[DFT-r2SCAN] Ti3VSi2Ge2 (Pmmm), neutral Ti vacancy (site 3 of 3), 32-atom cell: D(E) averaged from about 0.4 eV below to about 0.4 eV above EF = 0.609 states/eV per atom
[PBEsol+DMFT] Rh2 Sr1 Zn2 (I4/mmm): max. long-lived d moment (PM state) = 0.058 Bohr magnetons, largest instantaneous d-shell moment m_inst = 1.020 Bohr magnetons, effective mass enhancement = 1.125
[DFT-r2SCAN] Co1 Fe2 Ni1 (R3m), (112̄0) surface plane, 3.7 Å film: work function = 4.0 eV
[DFT (LDA)] NiSi2 (Fm-3m), Bi substituting for Ni, 1 in 16: D(E) averaged from about 0.4 eV below to about 0.4 eV above EF = 0.366 states/eV per atom
[sX-LDA] I1 Np1 O1 (P4/nmm): magnetic moment = 1.3 μ_B/atom
[DFT-r2SCAN] Au1 La1 Y1 Zn1 (F4̄3m), neutral gold antisite on the zinc site (Au(Zn)), 32-atom cell: average nearest-neighbor outward relaxation at the defect site = -0.025 Å, maximum atomic displacement in the host lattice = 0.100 Å
[DFT-PBEsol] As1 Sn3 Te2 (C2/m) (remark: doubtful: it relaxed to a cell whose proportions differ from the given one's by over 8%): V/N = 28 Å3/atom
[DFT-HSE06] InGa2Al2N5 (Imm2), neutral O interstitial, 30-atom cell: calculated largest eigenvalue gap in the neighborhood of the Fermi level = 3.087 eV, calculated energy of the lowest unoccupied state relative to the highest occupied state = 3.087 eV
[DFT-r2SCAN] rutile VO2 (P42/mnm), P substituting for O, 1 in 16: a-axis length = 4.850 Å, unit cell dimension c = 2.862 Å, doped-site bond distance d_avg, averaged over the 3 nearest neighbours = 2.337 Å, relative change in mean atomic volume = 13.74 %
[DFT-r2SCAN] O1 Sc2 (P3̄m1), (112̄0) surface plane, 6.4 Å film: mean NN distance = 2.114 Å, geometric slab thickness excluding atomic radii = 4.799 Å, minimum distance between any two atoms = 2.036 Å
[DFT-r2SCAN] Cu2 Sn3 (R3̄c), (0001) surface plane, 5.2 Å film: D(E) averaged from about 0.2 eV below to about 0.2 eV above EF = 0.424 states/eV per atom
[DFT-r2SCAN] F6 In2 Ti1 (C2/m), (010) surface plane, 7.5 Å film: E_vac − E_VBM = 6.6 eV
[HSE06+D3(BJ)] VPt2Se4Te2 (C2/m), neutral Cu interstitial, 27-atom cell: D(E) averaged from about 0.4 eV below to about 0.4 eV above EF = 0.168 states/eV per atom, spin polarization near the Fermi level = 8.13 %, cell spin magnetic moment = 5.763 Bohr magnetons, maximum spin magnetic moment on a single atom = 1.879 Bohr magnetons
[HISS] In4 Sn5 (I4/mmm), neutral tin-site vacancy (V(Sn)) (next to 6 In and 6 Sn), 27-atom cell: D(E) averaged from about 0.4 eV below to about 0.4 eV above EF = 0.420 states/eV per atom
[r2SCAN+SOC] Al5 Cu1 Rh4 (P4/mmm), (110) surface plane, 8.4 Å film: calculated E_gap = 0.0 eV
[optB88-vdW] Ni1 Pd2 (I4/mmm), (100) surface plane, 4.1 Å film: D(E) averaged from about 0.2 eV below to about 0.2 eV above EF = 1.676 states/eV per atom, spin polarization near the Fermi level = -68.98 %, maximum spin magnetic moment on a single atom = 1.035 Bohr magnetons
[HSE03] La2O3-type U₂N₃, phosphorus dopant on a nitrogen site (P(N)) (4-fold site), 1 in 18: cell spin magnetic moment = 18 Bohr magnetons, maximum spin magnetic moment on a single atom = 1.426 Bohr magnetons
[DFT-PBEsol] In1 Mg5 Zn2 (Fmmm): D(E) averaged from about 0.4 eV below to about 0.4 eV above EF = 0.390 states/eV per atom
[PET-MAD-S 1.6 (machine-learned potential)] Cs2 Li1 Sb1 (Cmcm): Voigt–Reuss–Hill shear modulus = 5.88 GPa, isotropic Young's modulus in the Voigt–Reuss–Hill (VRH) scheme = 15.11 GPa, ω_max(Γ) of the simulation cell = 450.7 cm^-1, ν (Hill average) = 0.285, aggregate compressional wave velocity VP = 2.280 km s⁻¹, vt (polycrystal) = 1.249 km s⁻¹
[DFT-PBEsol] C2 Ta1 Zr1 (Pmmn), (010) surface plane, 6.8 Å film: γ_surf = 1.7 J/m²
[DFT (LDA)] MgPtCuIn (F-43m), (110) surface, 9.0 Å film (remark: doubtful): D(E) averaged from about 0.2 eV below to about 0.2 eV above EF = 0.281 states/eV per atom
[DFT-PBEsol] Cu3 Ni1 (P4/mmm), neutral nickel-site vacancy (V(Ni)), 32-atom cell: D(E) averaged from about 0.4 eV below to about 0.4 eV above EF = 0.686 states/eV per atom, spin polarization near the Fermi level = -6.27 %, cell spin magnetic moment = 0.577 Bohr magnetons, maximum spin magnetic moment on a single atom = 0.195 Bohr magnetons
[DFT-PBEsol] Pd2 Sc1 Ti1 (P4/mmm), neutral scandium antisite on the palladium site (Sc(Pd)), 32-atom cell, from the pure elements: E_f = 1.9 eV
[DFT (LDA)] Ca2MgPAs (Cmc21), neutral P vacancy, 30-atom cell, from the pure elements (remark: doubtful: it includes the strain energy of another functional's geometry): E_f = 3.7 eV